Computed values

When the gas-phase protolysis Si(CH3)(NH2)3 + NH3 → Si(NH2)4 + CH4 is calculated with CCSD(T)//ωB97X-D3(BJ) (remark: the same calculation in ωB97M-V missed its lab check on activation energies), the enthalpy of activation at 298 K (singlet pathway, from separated reactants) is 180.9 kJ mol⁻¹. When the gas-phase proton-transfer reaction TaCl₅ + HBr → TaBrCl₄ + HCl is calculated with PBE0-D3(BJ)//ωB97X-D3(BJ) (remark: the same calculation in ωB97M-V missed its lab check on activation energies), the enthalpy of activation at 298 K (singlet pathway, from separated reactants) is 5.1 kJ mol⁻¹. We ran ωB97M-V//ωB97X-D3(BJ) on the gas-phase abstraction Ir(acac)(cod) + CH3 → Ir(CH3C(O)CHC(CH2)O)(cod) + CH4 (acac: acetylacetonate, cod: 1,5-cyclooctadiene) (remark: this method missed its lab check on activation energies) and found that its ΔH‡(298 K) relative to separated reactants on the doublet surface is 39.6 kJ mol⁻¹. We ran PW6B95-D3(BJ)//ωB97X-D3(BJ) on the abstraction reaction TiF₄ + GeH₃ → TiF₃ + GeH₃F in the gas phase (remark: the same calculation in ωB97M-V missed its lab check on activation energies) and found that its ΔH‡(298 K) relative to separated reactants on the doublet surface is 28.7 kJ mol⁻¹. We ran PW6B95-D3(BJ)//ωB97X-D3(BJ) (ωB97X-V for some structures) on the vapor-phase abstraction reaction of CoH(PF₃)₄ with chlorine atoms producing Co(PF₃)₄ and HCl (remark: the same calculation in ωB97M-V missed its lab check on activation energies) and found that its ΔH‡(298 K) relative to separated reactants on the doublet surface is -101.0 kJ mol⁻¹. We ran r²SCAN-D4//ωB97X-D3(BJ) on the gas-phase proton-transfer reaction TiBr₄ + CH₃SH → Ti(CH₃S)Br₃ + HBr (remark: the same calculation in ωB97M-V missed its lab check on activation energies) and found that its enthalpy of activation at 298 K (singlet pathway, from separated reactants) is 60.4 kJ mol⁻¹. When the gas-phase ligand-exchange reaction MoF₆ + Ga(CH₃)₃ → Mo(CH₃)F₅ + Ga(CH₃)₂F is calculated with r²SCAN-D4//ωB97X-D3(BJ) (ωB97X-V for some structures) (remark: not checked against measurements), the enthalpy of activation at 298 K (singlet pathway, from separated reactants) is 17.1 kJ mol⁻¹. We ran PW6B95-D3(BJ)//ωB97X-D3(BJ) on the gas-phase proton-transfer reaction Si(OCH₃)₄ + CH₃CH₂OH → Si(OCH₂CH₃)(OCH₃)₃ + CH₃OH (remark: the same calculation in ωB97M-V missed its lab check on activation energies) and found that its enthalpy of activation at 298 K (singlet pathway, from separated reactants) is 78.9 kJ mol⁻¹. When the gas-phase abstraction Rh(MeCp)(chd) + Br → Rh(cyclo[C(CH2)CHCHCHCH])(chd) + HBr (chd: 1,3-cyclohexadiene) is calculated with r²SCAN-D4//ωB97X-D3(BJ) (remark: the same calculation in ωB97M-V missed its lab check on activation energies; the saddle lies below the separated products), the ΔH‡(298 K) relative to separated reactants on the doublet surface is -43.4 kJ mol⁻¹. We ran r²SCAN-D4//ωB97X-D3(BJ) on the gas-phase protolysis Al(CH3CH(CH3)O)(CH3)2 + CH3C(O)OH → Al(CH3CH(CH3)O)(CH3C(O)O)(CH3) + CH4 (remark: the same calculation in ωB97M-V missed its lab check on activation energies) and found that its enthalpy of activation at 298 K (singlet pathway, from separated reactants) is -93.3 kJ mol⁻¹. We ran ωB97M-V//ωB97X-D3(BJ) on the gas-phase proton-transfer reaction SiH₂Br₂ + H₂ → SiH₃Br + HBr (remark: this method missed its lab check on activation energies) and found that its enthalpy of activation at 298 K (singlet pathway, from separated reactants) is 209.5 kJ mol⁻¹. When the gas-phase proton-transfer reaction W(OH)F₅ + H₂O → W(OH)₂F₄ + HF is calculated with PW6B95-D3(BJ)//ωB97X-D3(BJ) (remark: the same calculation in ωB97M-V missed its lab check on activation energies), the enthalpy of activation at 298 K (singlet pathway, from separated reactants) is 61.2 kJ mol⁻¹. We ran PW6B95-D3(BJ)//ωB97X-D3(BJ) on the gas-phase protolysis Ir(EtCp)(CO)2 + N2H4 → Ir(NH2NH)(CO)2 + EtCpH (EtCpH: 1-ethylcyclopentadiene) (remark: the same calculation in ωB97M-V missed its lab check on activation energies) and found that its enthalpy of activation at 298 K (singlet pathway, from separated reactants) is 111.5 kJ mol⁻¹. When the gas-phase oxidative addition Rh(C2H4)2(acac) + SiH2Cl2 → RhH(SiHCl2)(C2H4)2(acac) (acac: acetylacetonate) is calculated with ωB97M-V//ωB97X-D3(BJ) (remark: this method missed its lab check on activation energies), the enthalpy of activation at 298 K (singlet pathway, from separated reactants) is 8.7 kJ mol⁻¹. When the protolytic cleavage of a ligand from PtF₆ by HN(CH₃)₂ yielding Pt(N(CH₃)₂)F₅ and HF in the gas phase is calculated with ωB97M-V//ωB97X-D3(BJ) (remark: this method missed its lab check on activation energies; spin-contaminated; strong spin-orbit coupling is left out), the enthalpy of activation at 298 K (singlet pathway, from separated reactants) is -135.8 kJ mol⁻¹. When the gas-phase ligand-exchange reaction Co(CH₂CHCH₂)(CO)₃ + SiH(CH₃)₃ → CoH(CO)₃ + Si(CH₂CHCH₂)(CH₃)₃ is calculated with ωB97M-V//ωB97X-D3(BJ) (remark: not checked against measurements), the enthalpy of activation at 298 K (singlet pathway, from separated reactants) is 126.4 kJ mol⁻¹. When the ligand exchange Pt(acac)2 + SiH₂Cl₂ → PtH(acac) + SiHCl₂OC(CH₃)(CHC(CH₃)(O)) in the gas phase (acac: acetylacetonate) is calculated with r²SCAN-D4//ωB97X-D3(BJ) (remark: not checked against measurements; the saddle lies below the separated products), the enthalpy of activation at 298 K (singlet pathway, from separated reactants) is 100.1 kJ mol⁻¹. We ran PBE0-D3(BJ)//ωB97X-D3(BJ) on the gas-phase oxidative addition Rh(C2H4)(acac) + N2H4 → Rh(C2H4)(acac)(NH2)2 (acac: acetylacetonate) (remark: the same calculation in ωB97M-V missed its lab check on activation energies; spin-contaminated) and found that its enthalpy of activation at 298 K (singlet pathway, from separated reactants) is 39.0 kJ mol⁻¹. When the protolytic cleavage of a ligand from Ti(CH₃)Cl₃ by CH₃CH(CH₃)OH yielding Ti(CH₃CH(CH₃)O)(CH₃)Cl₂ and HCl in the gas phase is calculated with PBE0-D3(BJ)//ωB97X-D3(BJ) (remark: the same calculation in ωB97M-V missed its lab check on activation energies), the enthalpy of activation at 298 K (singlet pathway, from separated reactants) is 3.6 kJ mol⁻¹. When the gas-phase proton-transfer reaction SiCl₂(NH₂)₂ + NH₃ → SiCl(NH₂)₃ + HCl is calculated with PBE0-D3(BJ)//ωB97X-D3(BJ) (remark: the same calculation in ωB97M-V missed its lab check on activation energies; the saddle lies below the separated products), the enthalpy of activation at 298 K (singlet pathway, from separated reactants) is -4.1 kJ mol⁻¹. We ran PBE0-D3(BJ)//ωB97X-D3(BJ) on the isolated-molecule (gas-phase) reaction Sn(N(CH₃)₂)4 + CH₃OH → Sn(N(CH₃)₂)3(CH₃O) + HN(CH₃)₂ (remark: the same calculation in ωB97M-V missed its lab check on activation energies) and found that its enthalpy of activation at 298 K (singlet pathway, from separated reactants) is -13.6 kJ mol⁻¹. When the gas-phase proton-transfer reaction SiHCl₃ + CH₃CH₂OH → SiHCl₂OCH₂CH₃ + HCl is calculated with r²SCAN-D4//ωB97X-D3(BJ) (remark: the same calculation in ωB97M-V missed its lab check on activation energies; part of the path wasn't followed, so the barrier may be higher), the enthalpy of activation at 298 K (singlet pathway, from separated reactants) is 34.0 kJ mol⁻¹. When the gas-phase proton-transfer reaction SiCl₄ + PH₃ → PH₂SiCl₃ + HCl is calculated with r²SCAN-D4//ωB97X-D3(BJ) (remark: the same calculation in ωB97M-V missed its lab check on activation energies), the enthalpy of activation at 298 K (singlet pathway, from separated reactants) is 155.1 kJ mol⁻¹. When the gas-phase protolysis TiF4 + HBr → TiBrF3 + HF is calculated with PBE0-D3(BJ)//ωB97X-D3(BJ) (remark: the same calculation in ωB97M-V missed its lab check on activation energies), the enthalpy of activation at 298 K (singlet pathway, from separated reactants) is 44.0 kJ mol⁻¹.